## Fe1 Ru1 Sn1 Ti1 [F-43m, no. 216]
HSE06 hybrid DFT results
calculated Eg: 0.08 eV

## Ag1 S8 V4 [Pm, no. 6]
HSE06 hybrid DFT results
calculated Eg: 0.00 eV

## K1 O8 [P1, no. 1]
r²SCAN+rVV10 results
formation enthalpy: -0.36 eV per atom

## Al1 Zn1 Zr2 [I4/mmm, no. 139]
r2SCAN meta-GGA results
zirconium 4d occupation number per atom: 3.3
barycentre of the filled part of the Zr 4d band referenced to the Fermi energy: -1.72 eV
zinc 3d occupation number per atom: 9.9
barycentre of the filled part of the Zn 3d band referenced to the Fermi energy: -7.24 eV
aluminum 3p occupation number per atom: 2.5
barycentre of the filled part of the Al 3p band referenced to the Fermi energy: -2.44 eV

## Ge2 Ni2 Sm1 [I4/mmm, no. 139]
r2SCAN meta-GGA results
absorption cross section per unit volume of a small sphere in water from 400 to 700 nm: 19 μm²/μm³
absorption cross section per unit volume of a small sphere in water from 700 to 1350 nm: 9.3 μm²/μm³

## Ce1 La2 Te6 Tl3 [C2/m, no. 12]
r²SCAN+rVV10 shifted to the HSE06 gap results
refractive index extrapolated to infinite wavelength: 2.71
electronic contribution to the dielectric constant: 7.32
589 nm refractive index: 2.95
zero-frequency electronic birefringence Δn(0): 0.001
birefringence at 589 nm: 0.026
direct absorption edge (α = 1 μm⁻¹): 2.89 eV

## Rh2 Sn1 Sr2 [Fdd2, no. 43]
r2SCAN meta-GGA results
imaginary part of the interband dielectric function at 0.5 eV: 47
imaginary part of the interband dielectric function at 0.75 eV: 37
imaginary part of the interband dielectric function at 1 eV: 22
imaginary part of the interband dielectric function at 1.25 eV: 20
imaginary part of the interband dielectric function at 1.5 eV: 23
imaginary part of the interband dielectric function at 2 eV: 15

## C2 Hf1 S2 Ti3 [P3m1, no. 156]
r2SCAN meta-GGA results
mean net atomic charge of Hf from Bader analysis: 1.85 e
mean net atomic charge of Ti from Bader analysis: 1.66 e
mean net atomic charge of C from Bader analysis: -2.08 e
mean net atomic charge of S from Bader analysis: -1.33 e

## Cs3 O6 Sb2 Sm1 [P-3m1, no. 164]
r²SCAN shifted to the HSE06 gap results
refractive index for 589 nm light polarised normal to the c axis: 1.97
RI at 589 nm (along c): 1.88

## La1 Pd10 Sr1 [Pmmm, no. 47]
r2SCAN meta-GGA results
formation enthalpy: -0.49 eV per atom

## HfTiBi4 [I422]
r²SCAN+rVV10 results
hafnium 5d density of states at the Fermi energy per eV per hafnium atom: 0.35
titanium 3d density of states at the Fermi energy per eV per titanium atom: 0.70
bismuth 6s density of states at the Fermi energy per eV per bismuth atom: 0.024
bismuth 6p density of states at the Fermi energy per eV per bismuth atom: 0.23

## Ag2 Ba1 In2 [C2/c, no. 15]
r2SCAN meta-GGA results
EFG Vzz (Ba): 5.87 ×10²¹ V/m²
asymmetry parameter η of the Ba EFG tensor: 0.47
absolute value of eQV_zz/h at the barium nucleus: 33.5 MHz
position of the highest-frequency peak in the barium NQR spectrum: 17.4 MHz
EFG Vzz (Ag): 9.43 ×10²¹ V/m²
asymmetry parameter η of the Ag EFG tensor: 0.16

## Cu2 F6 Pd1 [C2/c, no. 15]
r²SCAN+U results
volume per atom: 14.2 Å³/atom

## C1 La2 Sc2 Si2 [I4/mmm, no. 139]
r2SCAN meta-GGA results
imaginary part of the interband dielectric function at 0.5 eV: 17
imaginary part of the interband dielectric function at 0.75 eV: 18
imaginary part of the interband dielectric function at 1 eV: 16
imaginary part of the interband dielectric function at 1.25 eV: 23
imaginary part of the interband dielectric function at 1.5 eV: 26
imaginary part of the interband dielectric function at 2 eV: 13

## C8H24Cl6N2Re [Fm-3m, no. 225]
r²SCAN+rVV10 results
width of the fully spin-polarized energy window below the VBM: 1.20 eV
onset of opposite-spin states above the bottom of the conduction band: 1.24 eV

## Al2 Au5 Cu2 [P1, no. 1]
r2SCAN meta-GGA results
shortest Au–Al bond length: 2.57 angstrom
shortest Cu–Al bond length: 2.61 angstrom
shortest Cu–Au bond length: 2.63 angstrom

## Ac3CoO6 [Cmc21]
r²SCAN+U results
volume per atom: 17.4 Å³/atom

## Se1 Si1 Ta1 [P4/nmm, no. 129]
r²SCAN+rVV10 results
DOS(EF): 0.36 per eV per atom

## Ag1 O4 Pt1 Sc1 [Imma, no. 74]
r²SCAN shifted to the HSE06 gap results
refractive index extrapolated to infinite wavelength: 2.38
electronic contribution to the dielectric constant: 5.66
589 nm refractive index: 2.54
zero-frequency electronic birefringence Δn(0): 0.094
birefringence at 589 nm: 0.112
direct absorption edge (α = 1 μm⁻¹): 2.66 eV

## Cl1 Gd1 H2 [R-3m, no. 166]
r²SCAN+rVV10 results
absolute value of eQV_zz/h at the chlorine nucleus: 0.241 MHz
position of the highest-frequency peak in the chlorine NQR spectrum: 0.120 MHz

## O8 Ru1 S2 Tl1 [R-3, no. 148]
r2SCAN meta-GGA results
basal-plane hole effective mass: 10 m_e

## Sc3 Zr8 [C2/m, no. 12]
r2SCAN meta-GGA results
mean net atomic charge of Sc from Bader analysis: 1.15 e
mean net atomic charge of Zr from Bader analysis: -0.43 e

## Au10 La1 Sr1 [Pmmm, no. 47]
r2SCAN meta-GGA results
strontium 4d density of states at the Fermi energy per eV per strontium atom: 0.51
lanthanum 5d density of states at the Fermi energy per eV per lanthanum atom: 1.01
lanthanum 4f density of states at the Fermi energy per eV per lanthanum atom: 0.12
gold 5d density of states at the Fermi energy per eV per gold atom: 0.11

## In1 Zn5 [P4/mmm, no. 123]
r2SCAN meta-GGA results
ε1 at 633 nm: -27
optical dielectric constant (imaginary part, 633 nm): 19

## Al2 Cu1 Ru1 [Cmme, no. 67]
r2SCAN meta-GGA results
smallest aluminum–aluminum separation d_min: 2.54 angstrom
smallest copper–copper separation d_min: 2.54 angstrom
shortest Ru–Al bond length: 2.54 angstrom

## Ga2 Hf3 Zn2 [Immm, no. 71]
r2SCAN meta-GGA results
absorption cross section per unit volume of a small sphere in water from 400 to 700 nm: 15 μm²/μm³
absorption cross section per unit volume of a small sphere in water from 700 to 1350 nm: 6.8 μm²/μm³

## KVO2(SO4)·3H2O [P2_1, no. 4]
r2SCAN meta-GGA results
bulk modulus K: 35 GPa

## Ca2 Ga3 Pt4 Ti1 [P-4m2, no. 115]
r2SCAN meta-GGA results
net spin moment: 0.00 μB/atom

## Ag5 Rb1 Se3 [P4/nbm, no. 125]
r2SCAN meta-GGA results
rubidium 4p occupation number per atom: 6.0
barycentre of the filled part of the Rb 4p band referenced to the Fermi energy: -11.08 eV
silver 4d occupation number per atom: 9.8
barycentre of the filled part of the Ag 4d band referenced to the Fermi energy: -3.94 eV
selenium 4p occupation number per atom: 4.9
barycentre of the filled part of the Se 4p band referenced to the Fermi energy: -2.56 eV

## C10H21ClN2O [P21]
r²SCAN+rVV10 shifted to the HSE06 gap results
refractive index approximately perpendicular to (001) at a wavelength of 589 nm: 1.68
nb(589 nm): 1.69
589 nm refractive index along an indicatrix axis inclined at 9° to a: 1.72

## C1 F5 N1 S2 [P-1, no. 2]
r²SCAN+rVV10 shifted to the HSE06 gap results
refractive index extrapolated to infinite wavelength: 1.68
electronic contribution to the dielectric constant: 2.81
589 nm refractive index: 1.72
zero-frequency electronic birefringence Δn(0): 0.531
birefringence at 589 nm: 0.606
direct absorption edge (α = 1 μm⁻¹): 4.52 eV

## Bi1 S8 Ti4 [C2, no. 5]
r2SCAN meta-GGA results
net spin moment: 0.00 μB/atom